DFT results

Sr$_{9}$Sn$_{3}$O$_{2}$ (P$\bar{3}$m1), substitutional Sb on the Sn site (site 2 of 2), 1 out of 6
functional: r2SCAN
lattice constant a: 7.375 Å
lattice constant c: 9.046 Å
mean distance from the doped site to its 12 nearest neighbours: 3.711 Å
change in volume per atom: -0.411 %

Sr$_{2}$Au$_{3}$Ga$_{4}$Bi (C222), substitutional Zn on the Au site (5-fold site), 1 out of 9
functional: r2SCAN
lattice constant a: 6.405 Å
lattice constant b: 6.411 Å
lattice constant c: 11.05 Å
mean distance from the doped site to its 5 nearest neighbours: 2.557 Å
change in volume per atom: -0.551 %

ordered BiSbS$_{1.5}$Se$_{1.5}$ (Pmc2$_{1}$), two-dimensional (2D) nanosheet, thickness of 2 layers
functional: rVV10
cleavage energy: 0.56 J/m2

Ti$_{2}$MoP$_{2}$ (P4/mbm)
functional: r2SCAN-L
volume: 14.2 Å³/atom

YMnAu4, (110) film, about 8 Å thick, with Ag for the outermost Au
functional: AM05
work function: 3.69 eV

BaMgIn$_{3}$(100) surface (I$\bar{4}$m2), 7.2 Å thick layer
functional: PBEsol
work function: 3.66 eV

Ge$_{2}$SnCl$_{8}$ (C2/m)
functional: r2SCAN+rVV10
formation energy: -1.02 eV/atom

PtCu (Pmc2$_{1}$), substitutional Au on the Pt site (next to 9 Cu and 3 Pt), 1 out of 12
functional: HSE06
density of states within about 0.4 eV of the Fermi level: 0.419 states/eV per atom

NbMoSi(001) surface (Pnma), 4.0 Å thick layer
functional: SCAN+rVV10
remark: doubtful: it includes the strain energy of another functional's geometry
surface energy: 2.81 J/m2

ZrNbTe4 (P-3m1), neutral Te-on-Nb antisite, 24-atom cell
functional: r2SCAN+D3(BJ)
mean outward shift of the defect site's first shell of neighbours: 0.094 Å
largest shift of a host atom: 0.097 Å

Ni$_{7}$B$_{3}$ (P6$_{3}$mc), neutral Ni vacancy (site 1 of 3), 40 atoms per supercell
functional: r2SCAN
density of states within about 0.4 eV of the Fermi level: 0.570 states/eV per atom

BaPbOsO$_{6}$ (P312)
functional: HSE06
lattice constant a: 5.662 Å
lattice constant c: 5.488 Å